Calculated properties

crystal; symmetry; case; method; remark; defect formation enthalpy ΔHf [eV]
SnSiC₂; #156; neutral carbon monovacancy (site 5 of 6), 36-atom cell, from the pure elements; GGA-PBEsol; -; 2.6
GeSi5N8; Pm; neutral N vacancy (site 4 of 8), 28-atom cell, from the pure elements; DFT-LDA; doubtful: it includes the strain energy of another functional's geometry; 4.2
Lu4NiCd; F-43m; neutral Lu vacancy (next to 3 Ni), 24-atom cell, from the pure elements; SevenNet-l3i5+D3(BJ) (machine-learned potential); -; 2.0
Na₃Cl₂Br; #187; neutral sodium monovacancy (next to 6 Cl), 24-atom cell, from the pure elements; DFT-LDA; doubtful: it includes the strain energy of another functional's geometry; 4.3
Cu2CdSnTe4; I-42m; neutral Cu vacancy, 32-atom cell, from the pure elements; PET-OMat-S (machine-learned potential); -; 0.3
SnSi7C8; Pm; neutral Si vacancy (site 4 of 7), 32-atom cell, from the pure elements; PET-OMat-S (machine-learned potential); -; 7.0
HfZrO4; Pc; neutral Zr vacancy, 24-atom cell, from the pure elements; GGA-PBE; doubtful: it includes the strain energy of another functional's geometry; 15.7
MgSc₄CdAl₂; #166; neutral antisite aluminum on the cadmium sublattice, 32-atom cell, from the pure elements; r²SCAN; -; -0.3
Al₇P₄As₃; #160; neutral arsenic monovacancy (site 2 of 3), 42-atom cell, from the pure elements; GGA-PBE; -; 3.8
2H-WS2; P63/mmc; neutral H interstitial, 24-atom cell, W-rich; optB88-vdW; doubtful: it includes the strain energy of another functional's geometry; 1.8
TaSi3C4; Cm; neutral Si vacancy (site 1 of 3), 24-atom cell, from the pure elements; r²SCAN; -; 1.6
SnSi₄Ge₅; #8; neutral germanium monovacancy (next to 4 Si), 30-atom cell, from the pure elements; GGA-PBEsol; doubtful; 1.8